Simulation summary

Within r²SCAN+rVV10, Tl2CeGeSe4 (space group P2/m) is found to have an energy spacing of the two uppermost valence bands of 0.58 eV.
RbKTeO3 (space group P321, #150) was studied in r²SCAN, where its energy spacing of the two uppermost valence bands equals 0.00 eV.
Within r²SCAN+rVV10, CuGa3As2Te2 (space group P-4m2, #115) is found to have an energy spacing of the two uppermost valence bands of 0.00 eV.
K3SbSe3 (space group P2_13, #198) was studied in r²SCAN+rVV10, where its energy spacing of the two uppermost valence bands equals 0.00 eV.
Rb3AsCl6 (space group P2_1/c, #14) was studied in r²SCAN+rVV10, where its energy spacing of the two uppermost valence bands equals 0.00 eV.
Within r²SCAN+rVV10, CsLiThS3 (space group Cmcm) is found to have an energy spacing of the two uppermost valence bands of 0.00 eV.
Within r²SCAN, TlBS2 (space group R-3m, #166) is found to have an energy spacing of the two uppermost valence bands of 0.00 eV.
Within r²SCAN, KCuSe (space group P6_3/mmc, #194) is found to have an energy spacing of the two uppermost valence bands of 0.00 eV.